DFT results

At the GGA-PBE level, rhombohedral In2Sc2YN5 (R3m, #160) shows an E_form of -0.96 eV atom⁻¹.

According to optB88-vdW, monoclinic Pd2TeSe3 (Pc, #7) (-3% biaxial strain parallel to (001)) has a density of states within about 0.4 eV of the Fermi energy of 0.506 states/eV per atom.